Simulation summary

compound, case, theory, remark, energy of the initial state relative to the neutral passivated site alone and HF in the gas [eV], energy of the transition state relative to the neutral passivated site alone and HF in the gas [eV], reaction energy from separated reactants to separated products [eV]
near-interface Si dangling-bond defect backed by one N and two C at nitrided SiO₂ on 4H-SiC(112̄0), "0.6 Å into the 4H-SiC from interface 1, total charge 0, reaction: Si-H + HF → Si-F + H2", r2SCAN meta-GGA, one path at one site in one model; not checked against measurements, 0.06, 1.27, -1.44